Simulation summary

Q: What does r²SCAN give for the (112) ZrPt2Si2 surface (space group I4/mmm)?
A: The electron work function is 4.69 eV.

Q: What does derived from HSE06, and from the study of self-trapping (r²SCAN+rVV10, with the carrier's self-interaction removed), with any spin-orbit correction give for KPb2(CO3)2F (space group P63/mmc)?
A: The computed conduction band minimum relative to the small hole polaron level, with any spin-orbit correction to E_g is 2.04 eV.

Q: What does HSE06 give for CuInS2 (space group Pna21)?
A: The net magnetic moment μ is 0.00 μ_B/atom.

Task: estimate the r²SCAN+rVV10 result for the (10-12) surface of AlZr3N2 (space group P63/mmc).
Answer: electron work function 3.50 eV